CsGaAs (cesium gallium arsenide) (P-6m2) / r2SCAN, from the optical spectrum / plasma energy of the free electrons: 3.80 eV
Li3PS4 (Cm) / r2SCAN, of the electrons alone, at long wavelengths / refractive index: 1.993 / birefringence: 0.046